We ran DFT (r2SCAN) on the ordered Ta0.2Nb0.8Ru(110) surface [#83] (10.1 Å film) and found that its density of states within about 0.2 eV of the Fermi level is 0.725 states/eV per atom.